First-principles data

formula; symmetry; case; method; ionization potential [eV]
Cu1 Gd3 O6; #2; (1 1 0)-oriented surface, 11.8 Å thick; HISS; 7.10